When KPSSe2 in Immm is calculated with hybrid DFT (HSE06) (remark: without LO-TO splitting), the highest Γ-point phonon frequency is 535 cm⁻¹.
We ran DFT (r2SCAN) on In4NAs2P in P3m1 (remark: without LO-TO splitting) and found that its highest Γ-point phonon frequency is 507 cm⁻¹.